First-principles data

1. HgBe₄S₃Se₂ (Imm2): DFT-PBEsol E_form -0.75 eV/atom
2. Ti₃Pd₅ (P4/mmm), at 5 GPa: vdW-DF3-opt1 average DOS within approximately ±0.2 eV of the Fermi level 0.655 states/eV per atom
3. Au₂InSn (R3m): DFT (LDA) (remark: doubtful: it includes the strain energy of another functional's geometry) ΔE relative to Pmmn 106.9 meV per atom
4. BaTa₄C₆ (P4/mmm): LAK average DOS within approximately ±0.4 eV of the Fermi level 0.460 states/eV per atom
5. W₃TaB₄ (Amm2), +3% biaxial strain in the (100) plane: DFT (r2SCAN) average volume per atom 11.0 Å³/atom
6. ZrSi₂ (P6₄22), on the lattice of TaSi2: DFT-PBEsol K_0 228 GPa
7. MgCdSe2 (Amm2), on the lattice of MgCdTe2: r2SCAN+D3(BJ) effective mass of electrons 0.21 m0
8. In7GaP2As6 (Pmm2): DFT (r2SCAN) longest As–neighbour distance in the first coordination sphere 2.661 Å
9. Ga₃B₅N₅As₃ (P3m1): r2SCAN+rVV10 average DOS within approximately ±0.4 eV of the Fermi level 0.266 states/eV per atom
10. VSe (P63/mmc), +1.2% biaxial strain in the (10-10) plane: DFT (r2SCAN) (remark: not the ground state) net magnetic moment μ 1.50 μB/atom
11. Pb₂Mo₂NO₅ (P4/mmm): DFT (LDA) (remark: doubtful: it includes the strain energy of another functional's geometry) E_form -1.71 eV/atom
12. LaSb (P6₃/mmc): hybrid DFT (HSE06) (remark: doubtful: it includes the strain energy of another functional's geometry) ΔE relative to Pm-3m -75.32 meV per atom